Calculated properties

When NbPt2Ag intermetallic (P4/mmm) is calculated with DFT (r2SCAN), the mass density is 14.95 g/cm^3, the mean nearest-neighbor separation is 2.772 Å, the cell parameter a is 3.416 Å, the unit-cell parameter c is 5.625 Å and the average distance from the Nb site to its 10 nearest neighbors is 2.786 Å.
We ran DFT (PBEsol) on magnesium aluminum selenide (MgAl2Se4) (I-42m) and found that its lowest zone-centre optic mode frequency (negative when imaginary) is 85.18 1/cm, its one-third of the trace of the high-frequency dielectric tensor is 5.754, its polarization-averaged long-wavelength refractive index is 2.399 and its refractive index difference ne − no is -0.088.